SiHCl$_3$ on the clean bixbyite In$_2$O$_3$(111) surface, coverage 0.56 per nm², reacted: split into SiHCl2 (on O) and Cl (on In), 1 Si-Cl bond opened
functional: ωB97M-V//r²SCAN+rVV10
remark: not checked against measurements; other products may be lower
reactive adsorption energy relative to the gas-phase molecule (negative = exothermic): -3.35 eV